When PdBiSn (space group R3m) is calculated with MS-PBEl (remark: doubtful), the average Fermi velocity is 8.126 10⁵ m/s.